Calculated properties

The etch step SOCl2(g) → Cl (on 1 Si) + SOCl (on 1 Ge) (SOCl2 breaking its S-Cl bond) on bare Si0.5Ge0.5(100), with buckled dimers (p(2×2)) (1.22 nm² cell) was studied in r2SCAN+rVV10 (remark: one random arrangement of the alloy), where its change in the slab's outward dipole per simulation cell from the unreacted surface to the products before desorption equals -0.22 e Å.
Within r2SCAN+rVV10, the etch step (*Ge)GeBr3 + HBr(g) → *GeH + GeBr4(g) (HBr breaking the last Ge-Ge back bond; once the site has reacted with 2 Br2) on Ge(100)-(2×1):Br with one Br per dimer atom (1.28 nm² supercell) (remark: includes the strain of a crowded layer; other bonds change too; the saddle covers only a later part of the step) is found to have an outward dipole moment of the cell at the TS relative to the unreacted surface of 0.18 e Å, a Hirshfeld charge on the reacting Br atom at the transition state of -0.09 e and a Hirshfeld charge on the reacting H atom at the transition state of -0.02 e.